Simulation summary

| compound | symmetry | case | method | remark | result |
|---|---|---|---|---|---|
| In₂S₂Se | C2/c, #15 | (001) slab, slab thickness = 8.9 Å | PBEsol | - | ionization potential (IP) 6.40 eV |
| Co₂PtNi₂ | - | (110) thin film, film thickness ~7 Å, plane indexed on the ordered lattice, Pd replacing the outermost Pt atoms | BEEF-vdW | - | DOS within ~0.2 eV of E_F 1.269 states/eV per atom; spin polarisation in the vicinity of the Fermi level -66.61 %; maximum spin magnetic moment on a single atom 1.837 Bohr magnetons |
| Fe7InN2 | Fm-3m | P substituting for N, 1 in 8 | r2SCAN | - | DOS within ~0.4 eV of E_F 0.690 states/eV per atom; spin polarisation in the vicinity of the Fermi level -60.32 %; net μ_spin per cell 70.93 Bohr magnetons; maximum spin magnetic moment on a single atom 3.198 Bohr magnetons |
| BaIr2 | P4332 | - | LDA | doubtful: it includes the strain energy of another functional's geometry | formation energy per atom -0.09 eV/atom |
| TaIrCo | P63/mmc | Nb substituting for Ta, 8.33% Nb | HSE06 | - | DOS within ~0.4 eV of E_F 0.497 states/eV per atom |
| ordered Sn₀.₂Ge₀.₂Si₀.₆ | C2/m, #12 | neutral silicon-site vacancy (next to 1 Ge and 3 Sn), simulation box of 30 atoms | PBEsol | - | mean radial shift ⟨Δr⟩ of the defect's first neighbours (negative if inward) -0.406 Å; largest displacement of a host atom 0.429 Å |
| HfTiTe4 | P-3m1 | neutral Te vacancy (site 1 of 4), 36-atom cell | rev-vdW-DF2 | - | DOS within ~0.4 eV of E_F 0.524 states/eV per atom |
| Ta₂AgF₁₂ | P1̄, #2 | - | r2SCAN+SOC | - | calculated electronic band gap 0.00 eV |